First-principles data

Zr2Hf3Ir (R-3m) / MS-PBEl / density of states within about 0.2 eV of the Fermi level 0.975 states/eV per atom
Cu₂ZrTe₃ (C2/m), at 4 GPa / HSEsol / volume 22.8 Å³/atom
V2CSn (R-3m) / PBEsol / elastic constant C13 114.5 GPa / elastic constant C33 262.0 GPa / elastic constant C44 30.43 GPa / Drude plasma energy (mean over directions) 4.931 eV / Drude plasma energy (in the basal plane) 5.213 eV / Drude plasma energy (along c) 4.315 eV
AuAgCu (I4mm) / r2SCAN / resistivity times mean free path, ρλ (in the basal plane) 8.240 10⁻¹⁶ Ω m² / resistivity times mean free path, ρλ (along c) 9.764 10⁻¹⁶ Ω m²
WGe₂ (I4/mmm), -0.5% uniaxial strain along [110] / r2SCAN (remark: without LO-TO splitting) / highest zone-center phonon 272 cm-1
HfZrGe2O8 (Cm) / SevenNet-0+D3(BJ) (machine-learned potential) / formation energy -2.56 eV/atom
ZrCoPtZn (F-43m), on the lattice of ZrCoNiZn / HSE06 / density of states within about 0.2 eV of the Fermi level 0.250 states/eV per atom / spin polarisation near the Fermi level 96.67 % / largest spin moment on one atom 1.560 μB
Ti₂VSi₃ (Amm2), at 4 GPa / r2SCAN / volume 13.5 Å³/atom